## monoclinic GeS3Si (space group P2_1/c, no. 14), fluorine-for-sulfur substitution (F_S), Wyckoff site 4e at 0.05, 0.66, 0.9, growth conditions giving the lowest defect formation energy
r2SCAN+rVV10 with HSE06 band edges results
remark: further charges may be stable
formation energy for EF in the middle of the band gap: 1.05 eV

## cubic Lu3Ga5O12 (lutetium gallium garnet) (space group Ia-3d, no. 230), oxygen vacancy (V_O), at the chemical potential limit most favorable to the defect
r2SCAN with HSE06 band edges results
remark: further charges may be stable
formation energy for EF in the middle of the band gap: 0.86 eV

## tetragonal AgIn3P2Se2 (space group P-4m2, no. 115), phosphorus vacancy (V_P), at the chemical potential limit most favorable to the defect
r2SCAN+rVV10 with HSE06 band edges results
remark: further charges may be stable
formation energy for EF in the middle of the band gap: 2.40 eV

## I-copper tungsten sulfide, cobalt-for-copper substitution (Co_Cu), at the chemical potential limit most favorable to the defect
r2SCAN+rVV10 with HSE06 band edges results
remark: further charges may be stable
formation energy for EF in the middle of the band gap: 0.81 eV